wurtzite GaN, gallium–boron complex ($\mathrm{Ga_{i}}$–$\mathrm{B_{Ga}}$), charge 0, spin 1/2, about Cs symmetry, nucleus: Ga with 3 N at 1.94 to 1.95 Å and 1 B at 2.00 Å, 2.99 Å from the atom with the most spin | PBEsol on HSE06 geometries | ⁶⁹Ga quadrupole coupling constant: -13.7 MHz | spin density integrated over the atom's Voronoi cell: 0.096 electrons